First-principles data

Q: What does r2SCAN ΔSCF on r2SCAN+rVV10 geometries give for a surface Hf atom (bonded to 6 O; 1.7 Å below the adsorbate-free surface's top heavy atom) beside intact adsorbed O3 on aminated monoclinic HfO2(001), with 3.8 bridging NH2 and 3.8 bridging OH per nm² (coverage 0.95 per nm²) (remark: its lab check passed, but had no case like this; the surface is metastable, as it has a lower form; at best metastable, as a reacted form is lower; a bond of the surface opens; less sure for a transition metal in a compound)?
A: The Hf 4f7/2 binding energy shift relative to the substrate peak is 0.02 eV, the ΔBE_initial(Hf 4f7/2) vs. substrate peak is -0.15 eV and the Hf 4f7/2 core-level shift from the substrate line (final-state part only) is 0.17 eV.